Calculated properties

Crystal, System, Method, Remark, E_TS relative to the gas-phase reactant [eV]
reaction RuCp2* → Ru(cyclo[CCHCHCHCH])(Cp)* + H* on Ru(0001) precovered with 7.5 NH per nm², lateral cell area: 1.59 nm², RPBE//rev-vdW-DF2, any barrier to entering the layer is left out, 1.51